With DFT-r2SCAN, we obtain for Y3Co2Ge7 (Cmmm) a net magnetic moment μ of 0.00 μB/atom.
With DFT-HSE06, we obtain for LaLu(PO4)2 (I-4m2) a net magnetic moment μ of 0.00 μB/atom.
Calculations on CaMg3O4 (Imm2) with DFT-r2SCAN yield a net magnetic moment μ of 0.00 μB/atom.
Calculations on In4PbBi3 (I4/mcm) with r2SCAN+rVV10 yield a net magnetic moment μ of 0.00 μB/atom.
With DFT-r2SCAN, we obtain for MnAl3 (P63/mmc) a net magnetic moment μ of 0.64 μB/atom.
With DFT-r2SCAN, we obtain for SrCa2Si6 (C2/m) a net magnetic moment μ of 0.00 μB/atom.
Calculations on ScZr5N6 (C2/m) with DFT-r2SCAN yield a net magnetic moment μ of 0.00 μB/atom.
With HSE06+D3, we obtain for (NH4)2TiF6 (P-3m1) a net magnetic moment μ of 0.00 μB/atom.
With DFT-r2SCAN, we obtain for Mg2Pd6P (Immm) a net magnetic moment μ of 0.00 μB/atom.
Calculations on HgCd2Te3 (Cc) with r2SCAN+rVV10 yield a net magnetic moment μ of 0.00 μB/atom.
Calculations on InAsSe (Pnma) with DFT-HSE06 yield a net magnetic moment μ of 0.00 μB/atom.
Calculations on CsErS2 (R-3m) with HSEsol (remark: 4f moments left out) yield a net magnetic moment μ of 0.00 μB/atom.
With DFT-r2SCAN, we obtain for Pd4Cu5Sb (P-1) a net magnetic moment μ of 0.00 μB/atom.
With DFT-r2SCAN, we obtain for Fe6IrSi (P4/mmm) a net magnetic moment μ of 2.09 μB/atom.
Calculations on 1T-ZrSe2 (P-3m1) with r2SCAN+D4 yield a net magnetic moment μ of 0.00 μB/atom.
Calculations on Ga4SnO7 (Pmn21) with DFT-r2SCAN yield a net magnetic moment μ of 0.00 μB/atom.
With DFT-r2SCAN, we obtain for Be2Si2As3P (C2) a net magnetic moment μ of 0.00 μB/atom.
Calculations on PtPb2 (Fm-3m) with DFT-r2SCAN yield a net magnetic moment μ of 0.00 μB/atom.
Calculations on zinc-blende GaSb (F-43m) with DFT-HSE06 yield a net magnetic moment μ of 0.00 μB/atom.
Calculations on ErCu4Cd (F-43m) with DFT-r2SCAN (remark: 4f moments left out) yield a net magnetic moment μ of 0.00 μB/atom.
Calculations on ZrMn6Ga2Sn4 (P6/mmm) with DFT-r2SCAN yield a net magnetic moment μ of 0.00 μB/atom.
Experiment gives ZnO (P63mc) a saturation moment per atom of 0.0045 μB (298 K, defect-induced, 480 nm sputtered oxygen-tuned film; thicker films diamagnetic, SQUID magnetometry). Calculations on wurtzite ZnO (P63mc) with DFT-PBEsol yield a net magnetic moment μ of 0.00 μB/atom.
Calculations on La3PbO (Pm-3m) with DFT-r2SCAN yield a net magnetic moment μ of 0.00 μB/atom.
With DFT-r2SCAN, we obtain for MgInAlTe4 (I-4) a net magnetic moment μ of 0.00 μB/atom.